{"compound": "lithium niobite (LiNbO₂)", "system": "(112̄0) facet, 5.8 Å thin film", "method": "r²SCAN", "remark": "doubtful: it includes the strain energy of another functional's geometry", "surface energy [J/m²]": 2.38}
{"compound": "hexagonal yttrium disilicide", "system": "(112̄0) facet, 6.1 Å thin film", "method": "PET-MAD-S 1.6 (machine-learned potential)", "surface energy [J/m²]": 0.75}
{"compound": "LaNaTe₂", "space_group": "R3̄m", "system": "(101̄0) facet, 7.9 Å thin film", "method": "SCAN", "remark": "doubtful: it includes the strain energy of another functional's geometry", "surface energy [J/m²]": 0.69}
{"compound": "ordered In₀.₅Ga₀.₅N", "space_group": "R3̄m", "system": "(010) facet, 6.4 Å thin film", "method": "MACE-MPA-0 (machine-learned potential)", "surface energy [J/m²]": 1.13}
{"compound": "TiSiC2", "space_group": "P63mc", "system": "(11-20) surface, 4.8 Å film", "method": "RPBE", "remark": "doubtful: it includes the strain energy of another functional's geometry", "surface energy [J/m²]": 1.89}
{"compound": "iron palladium", "space_group": "P6₃/mmc", "system": "(101̄0) facet, 6.9 Å thin film", "method": "MEAM (force field)", "surface energy [J/m²]": 1.83}
{"compound": "Th2S3-type Ti2O3", "space_group": "Pnma", "system": "(001) surface, 16.4 Å film", "method": "SCAN", "remark": "doubtful: it includes the strain energy of another functional's geometry", "surface energy [J/m²]": 2.18}
{"compound": "CuPt", "space_group": "R3̄m", "system": "(101̄1) facet, 6.9 Å thin film", "method": "MEAM (force field)", "surface energy [J/m²]": 1.69}
{"compound": "diiron boride", "space_group": "I4/mcm", "system": "(101) facet, 7.9 Å thin film", "method": "DFT-LDA", "surface energy [J/m²]": 3.54}
{"compound": "GaPO4", "space_group": "I-4", "system": "(100) surface, 4.9 Å film", "method": "SevenNet-0+D3(BJ) (machine-learned potential)", "surface energy [J/m²]": 0.92}
{"compound": "Pt3Pd2", "space_group": "C2/m", "system": "(100) surface, 12.0 Å film", "method": "GGA-PBEsol", "surface energy [J/m²]": 1.88}
{"compound": "AlCu", "space_group": "R-3m", "system": "(11-20) surface, 5.5 Å film", "method": "MACE-MPA-0 (machine-learned potential)", "surface energy [J/m²]": 1.07}
{"compound": "hexagonal lanthana", "system": "(0001) facet, 18.6 Å thin film", "method": "GGA-PBE", "surface energy [J/m²]": 0.63}
{"compound": "lithium indium oxide", "space_group": "R3̄m", "system": "(112̄0) facet, 4.8 Å thin film", "method": "GGA-PBEsol", "surface energy [J/m²]": 1.51}
{"compound": "cubic Heusler Mn3Ge", "space_group": "Fm-3m", "system": "(110) surface, 8.0 Å film", "method": "PET-OMat-S (machine-learned potential)", "surface energy [J/m²]": 1.88}
{"compound": "C2/c clinoferrosilite (ferrous metasilicate)", "system": "(001) facet, 5.0 Å thin film", "method": "PET-OMat-S (machine-learned potential)", "surface energy [J/m²]": 0.88}
{"compound": "AgAu", "space_group": "R3̄m", "system": "(112̄0) facet, 5.8 Å thin film", "method": "revPBE", "remark": "doubtful: it includes the strain energy of another functional's geometry", "surface energy [J/m²]": 0.74}
{"compound": "cadmium oxide", "space_group": "Fm3̄m", "system": "(001) facet, 11.9 Å thin film", "method": "SevenNet-l3i5 (machine-learned potential)", "surface energy [J/m²]": 0.52, "expt.": "CdO (Fm-3m): mean surface energy 0.5 J/m² (rough surface enthalpy from heat of dissolution of powder, heat of solution calorimetry)"}
{"compound": "Lu₂Si₃N₄O₃", "space_group": "P4̄2₁m", "system": "(100) facet, 11.4 Å thin film", "method": "GGA-PBE", "surface energy [J/m²]": 2.40}
{"compound": "BiCuOTe", "space_group": "P4/nmm", "system": "(100) facet, 8.0 Å thin film", "method": "PBE+rVV10L", "remark": "doubtful: it includes the strain energy of another functional's geometry", "surface energy [J/m²]": 0.52}
{"compound": "rutile vanadium dioxide", "space_group": "P4₂/mnm", "system": "(001) facet, 4.3 Å thin film", "method": "PET-OMat-S (machine-learned potential)", "surface energy [J/m²]": 1.67}
{"compound": "Cu3Au-type Ir₃Sc", "system": "(111) facet, 9.0 Å thin film", "method": "GGA-PBEsol", "surface energy [J/m²]": 2.34}
{"compound": "thallium bismuth telluride", "space_group": "R3̄m", "system": "(112̄0) facet, 9.0 Å thin film", "method": "PET-OMat-S (machine-learned potential)", "surface energy [J/m²]": 0.20}
{"compound": "ruthenium disulfide", "space_group": "Pnnm", "system": "(100) facet, 6.8 Å thin film", "method": "PET-OMat-S+D3(BJ) (machine-learned potential)", "surface energy [J/m²]": 1.98}